Computed values

quartz (silicon(IV) oxide) (#154), Zr_Si–K_i complex, charge 0, spin 1/2, about C1 symmetry, nucleus: O with 1 Si at 1.58 Å and 1 Zr at 1.98 Å, 1.98 Å from the atom with the most spin / HSE06 (remark: this charge is never the stable one) / isotropic ¹⁷O hyperfine coupling a: -0.64 MHz / axial ¹⁷O hyperfine coupling b (A∥ = a + 2b): -2.56 MHz / quadrupole coupling eQVzz/h of ¹⁷O: -2.88 MHz / field-gradient asymmetry η: 0.46 / net spin on the atom (in its Voronoi cell): 0.045 electrons / net p spin on the atom (in its PAW sphere): 0.005 electrons
β-phase Si3N4 (0001) surface with areal densities of 6.0 NH2/nm² and 6.0 NH/nm², band of the symmetric N-H stretch of NH2 bonded to Hf (2 modes per cell) at the reacting site after the step N-Hf(NH2)(NEtMe)2* + NH3 → N-Hf(NH2)2(NEtMe)* + HNEtMe (earlier: Hf(NEtMe)4 binds at N-H and loses NEtMe as HNEtMe, then NH3 replaces the grafted group's NEtMe with NH2, releasing HNEtMe), 1.5 nm² cell / rev-vdW-DF2 (remark: not checked against measurements; the product may have lower forms) / infrared intensity (per cell, field normal to the surface): 2.8 km/mol
ferroelectric orthorhombic hafnium dioxide, N_O–Ti_Hf complex, charge 0, spin 1/2, on the O site with 3 Hf at a mean 2.10 Å, about C1 symmetry, nucleus: Hf with 6 O at 2.02 to 2.26 Å and 1 N at 2.26 Å, 2.26 Å from the atom with the most spin / HSE06 (remark: this charge is never the stable one; the electron may be partly the host's own) / net spin on the atom (in its Voronoi cell): -0.005 electrons / net d spin on the atom (in its PAW sphere): -0.007 electrons
Ni (Fm-3m), in shear on (110) along [001], other stresses relaxed / PBEsol / strain energy (at 1.4% shear strain): 1.0 meV/atom / strain energy (at 3.5% shear strain): 6.0 meV/atom / strain energy (at 7% shear strain): 23.7 meV/atom / strain energy (at 10.5% shear strain): 52.4 meV/atom / strain energy (at 14% shear strain): 91.3 meV/atom